First-principles data

crystal  expt.  method  Vickers hardness HV from an empirical formula [GPa]  longitudinal sound speed in the polycrystalline material [km s⁻¹]  transverse sound velocity vt of the polycrystalline aggregate [km s⁻¹]  Debye temperature from elastic constants [K]
gray tin (tin)  Debye temperature = 210 K (gray, calorimetric, low-temperature limit); Sn (I41/amd): Vickers hardness = 5 kgf/mm², longitudinal speed of sound = 3.32 km/s (298 K), transverse speed of sound = 1.67 km/s (293 K, isotropic solid)  PET-OMAD-S (machine-learned potential)  2.787  3.424  1.805  184.0